r2SCAN meta-GGA gives PdPt3Ga4 (space group R3) a reflectance (450 nm) of 50 %, a reflectance (550 nm) of 55 %, a reflectance (633 nm) of 48 % and a reflectance (650 nm) of 48 %.
r2SCAN meta-GGA gives SrPdZn2 (space group R3m, No. 160) a reflectance (450 nm) of 51 %, a reflectance (550 nm) of 64 %, a reflectance (633 nm) of 70 % and a reflectance (650 nm) of 71 %.
r2SCAN+rVV10 gives ZnAuTe2 (space group I-42d, No. 122) a reflectance (450 nm) of 24 %, a reflectance (550 nm) of 12 %, a reflectance (633 nm) of 7 % and a reflectance (650 nm) of 12 %.
r2SCAN meta-GGA predicts that InGa4Bi (space group P6/mmm) has a reflectance (450 nm) of 77 %, a reflectance (550 nm) of 80 %, a reflectance (633 nm) of 78 % and a reflectance (650 nm) of 78 %.
r2SCAN meta-GGA gives SrAu4Sn (space group F-43m, No. 216) a reflectance (450 nm) of 51 %, a reflectance (550 nm) of 64 %, a reflectance (633 nm) of 55 % and a reflectance (650 nm) of 51 %.
r2SCAN meta-GGA predicts that Hf2SiP3 (space group P-4m2, No. 115) has a reflectance (450 nm) of 47 %, a reflectance (550 nm) of 47 %, a reflectance (633 nm) of 44 % and a reflectance (650 nm) of 43 %.
r2SCAN meta-GGA predicts that Sc4GaCSb (space group Cmcm, No. 63) has a reflectance (450 nm) of 43 %, a reflectance (550 nm) of 40 %, a reflectance (633 nm) of 46 % and a reflectance (650 nm) of 48 %.
r2SCAN meta-GGA predicts that LaIr2Al3 (space group P6/mmm, No. 191) has a reflectance (450 nm) of 40 %, a reflectance (550 nm) of 44 %, a reflectance (633 nm) of 53 % and a reflectance (650 nm) of 55 %.
r2SCAN meta-GGA gives Sc2Ti3Si4 (space group P21/c) a reflectance (450 nm) of 44 %, a reflectance (550 nm) of 47 %, a reflectance (633 nm) of 47 % and a reflectance (650 nm) of 48 %.
r2SCAN meta-GGA predicts that Y2PdPt3Ga4 (space group P-4m2, No. 115) has a reflectance (450 nm) of 48 %, a reflectance (550 nm) of 52 %, a reflectance (633 nm) of 63 % and a reflectance (650 nm) of 64 %.
r2SCAN meta-GGA gives Mg2Rh5ZnB2 (space group P4/mbm, No. 127) a reflectance (450 nm) of 47 %, a reflectance (550 nm) of 49 %, a reflectance (633 nm) of 50 % and a reflectance (650 nm) of 52 %.
r2SCAN meta-GGA gives CaY2Mg (space group P4mm) a reflectance (450 nm) of 55 %, a reflectance (550 nm) of 58 %, a reflectance (633 nm) of 54 % and a reflectance (650 nm) of 55 %.
r2SCAN meta-GGA gives Ti3MoAu (space group Cmcm, No. 63) a reflectance (450 nm) of 59 %, a reflectance (550 nm) of 62 %, a reflectance (633 nm) of 62 % and a reflectance (650 nm) of 62 %.
r2SCAN meta-GGA predicts that ZrRuC (space group P-62m, No. 189) has a reflectance (450 nm) of 50 %, a reflectance (550 nm) of 52 %, a reflectance (633 nm) of 49 % and a reflectance (650 nm) of 49 %.
r2SCAN meta-GGA gives TiRhIn (space group P4/mmm, No. 123) a reflectance (450 nm) of 50 %, a reflectance (550 nm) of 48 %, a reflectance (633 nm) of 51 % and a reflectance (650 nm) of 51 %.
r2SCAN meta-GGA gives MgCu5 (space group Cmmm) a reflectance (450 nm) of 50 %, a reflectance (550 nm) of 68 %, a reflectance (633 nm) of 84 % and a reflectance (650 nm) of 87 %.
r2SCAN meta-GGA predicts that Y3MgRu2 (space group P4/mmm) has a reflectance (450 nm) of 44 %, a reflectance (550 nm) of 49 %, a reflectance (633 nm) of 53 % and a reflectance (650 nm) of 53 %.
r2SCAN meta-GGA predicts that NbPt3Zn2 (space group P4/mmm, No. 123) has a reflectance (450 nm) of 58 %, a reflectance (550 nm) of 59 %, a reflectance (633 nm) of 63 % and a reflectance (650 nm) of 63 %.
r2SCAN meta-GGA gives Sc2NbRu5Si2 (space group P4/mbm, No. 127) a reflectance (450 nm) of 53 %, a reflectance (550 nm) of 55 %, a reflectance (633 nm) of 51 % and a reflectance (650 nm) of 50 %.
r2SCAN+rVV10 gives CsInH (space group R-3m, No. 166) a reflectance (450 nm) of 37 %, a reflectance (550 nm) of 36 %, a reflectance (633 nm) of 32 % and a reflectance (650 nm) of 33 %.
r2SCAN meta-GGA predicts that Ba4Cd3Tl (space group I4/mmm, No. 139) has a reflectance (450 nm) of 63 %, a reflectance (550 nm) of 62 %, a reflectance (633 nm) of 60 % and a reflectance (650 nm) of 59 %.
r2SCAN+rVV10 gives Y8SbAs3Te4 (space group R-3m, No. 166) a reflectance (450 nm) of 31 %, a reflectance (550 nm) of 26 %, a reflectance (633 nm) of 24 % and a reflectance (650 nm) of 23 %.
r2SCAN meta-GGA predicts that SmCuSn (space group P6_3/mmc, No. 194) has a reflectance (450 nm) of 33 %, a reflectance (550 nm) of 42 %, a reflectance (633 nm) of 52 % and a reflectance (650 nm) of 55 %.
r2SCAN meta-GGA predicts that Sc4As3Te (space group Cmmm) has a reflectance (450 nm) of 39 %, a reflectance (550 nm) of 37 %, a reflectance (633 nm) of 36 % and a reflectance (650 nm) of 36 %.
r2SCAN+rVV10 gives Tl3InSn3S8 (space group R-3m, No. 166) a reflectance (450 nm) of 29 %, a reflectance (550 nm) of 29 %, a reflectance (633 nm) of 31 % and a reflectance (650 nm) of 30 %.
r2SCAN meta-GGA gives SrRhPdGe2 (space group I-4m2, No. 119) a reflectance (450 nm) of 39 %, a reflectance (550 nm) of 41 %, a reflectance (633 nm) of 50 % and a reflectance (650 nm) of 51 %.
r2SCAN meta-GGA predicts that Pd2In3 (space group P-3m1, No. 164) has a reflectance (450 nm) of 54 %, a reflectance (550 nm) of 59 %, a reflectance (633 nm) of 59 % and a reflectance (650 nm) of 59 %.
r2SCAN meta-GGA predicts that Zr6MnGe2 (space group P-62m, No. 189) has a reflectance (450 nm) of 49 %, a reflectance (550 nm) of 51 %, a reflectance (633 nm) of 54 % and a reflectance (650 nm) of 55 %.
r2SCAN meta-GGA predicts that ReIr3 (space group P6_3/mmc, No. 194) has a reflectance (450 nm) of 62 %, a reflectance (550 nm) of 58 %, a reflectance (633 nm) of 56 % and a reflectance (650 nm) of 56 %.
r2SCAN meta-GGA gives Cu2Sn3 (space group R-3c, No. 167) a reflectance (450 nm) of 80 %, a reflectance (550 nm) of 83 %, a reflectance (633 nm) of 83 % and a reflectance (650 nm) of 83 %.
r2SCAN+rVV10 predicts that SrCa2SnN (space group P4/mmm, No. 123) has a reflectance (450 nm) of 26 %, a reflectance (550 nm) of 18 %, a reflectance (633 nm) of 14 % and a reflectance (650 nm) of 18 %.
r2SCAN meta-GGA predicts that BaRh2Al3 (space group Cmcm, No. 63) has a reflectance (450 nm) of 48 %, a reflectance (550 nm) of 49 %, a reflectance (633 nm) of 56 % and a reflectance (650 nm) of 56 %.